Calculated properties

PBEsol on HSE06 geometries gives a pair made of F substituting for O and Sc substituting for Hf in monoclinic HfO2 in P2_1/c, #14 (charge +1, spin 1/2, on the O site with 3 Hf at a mean 2.08 Å, about C1 symmetry, nucleus: Hf with 7 O at 2.04 to 2.23 Å, 2.23 Å from the atom with the most spin) (remark: the isotropic part lacks core polarization) an isotropic ¹⁷⁷Hf hyperfine coupling a of -11.0 MHz and an axial ¹⁷⁷Hf hyperfine coupling b (A∥ = a + 2b) of -0.32 MHz.